| Compound | Space group | Case | Functional | Result |
|---|---|---|---|---|
| Pd2Al3 | P-3m1, no. 164 | free-standing [0001] NW (diameter 1.25 nm), 40 atoms per unit cell, composition Al24Pd16 | r²SCAN | fraction of bulk bonds broken in the ideal cut (bond cutoff 3.08 Å) 20 %; fraction of undercoordinated atoms in the ideal bulk-cut structure 60 % |
| Cu2Al3 | P-3m1, no. 164 | free-standing [2-1-10] NW (diameter 1.06 nm), 25 atoms per unit cell, composition Al15Cu10 | r²SCAN | fraction of bulk bonds broken in the ideal cut (bond cutoff 3 Å) 22 %; fraction of undercoordinated atoms in the ideal bulk-cut structure 68 % |